With DFT-r2SCAN, we obtain for P bound to the V vacancy in vanadium silicide (VSi2) (P6_222, #180) (P coordinated by 8 Si and 4 V, one Si atom displaced from its own site onto the V sublattice) (remark: not checked against measurements) a vacancy trapping energy of interstitial phosphorus neglecting zero-point energy (positive when trapping is favorable) of 2.91 eV and an interstitial P–vacancy binding energy including zero-point energy (positive = attractive) of 2.93 eV.

Calculations on P bound to the Al vacancy in Co-Al compound CoAl (Pm-3m, #221) (P with 8 Co and 6 Al neighbors) with RPBE on rescaled r2SCAN geometries (remark: not checked against measurements; run without spin, though r2SCAN would give the crystal moments; the small cell strains the interstitial, raising its energy) yield a vacancy trapping energy of interstitial phosphorus neglecting zero-point energy (positive when trapping is favorable) of 7.10 eV and a P–vacancy binding energy (relative to interstitial P, positive for attraction, with r2SCAN ZPE correction) of 7.14 eV.